Simulation summary

interstitial Na in amorphous Ni60Nb40, largest interstitial voids as initial sites, relaxed, arithmetic mean over sites
functional: PBEsol on r2SCAN geometries
remark: the same calculation in r2SCAN missed its lab check; a learned potential made the glass; single hops understate the barrier to diffusion
migration barrier of the lowest-energy single hop, relative to its starting site: 2.12 eV